Li₁₀N₃I (P6̄m2, #187) by r2SCAN shifted to the HSE06 gap → calculated onset above band gap 0.50 eV, onset of direct absorption at 10 per μm 3.25 eV, direct absorption at 589 nm 0.00 per μm, efficiency of an ideal solar cell 0.5 μm thick by direct absorption 4.3 %
K₃DyBi₂Se₆ (C2/m, #12) by r2SCAN+rVV10 shifted to the HSE06 gap (remark: 4f levels left out) → calculated onset above band gap 0.45 eV, onset of direct absorption at 10 per μm 3.01 eV, direct absorption at 589 nm 0.00 per μm, efficiency of an ideal solar cell 0.5 μm thick by direct absorption 5.0 %
CsYTe2 (R-3m) by r2SCAN shifted to the HSE06 gap + spin-orbit coupling → calculated onset above band gap 0.90 eV, onset of direct absorption at 10 per μm 2.71 eV, direct absorption at 589 nm 0.00 per μm, efficiency of an ideal solar cell 0.5 μm thick by direct absorption 6.9 %
AgBiFe₂O₆(O₂) (P1, #1) by r2SCAN+U shifted to the HSE06 gap → calculated onset above band gap 0.12 eV, onset of direct absorption at 10 per μm 0.98 eV, direct absorption at 589 nm 26 per μm, efficiency of an ideal solar cell 0.5 μm thick by direct absorption 25.6 %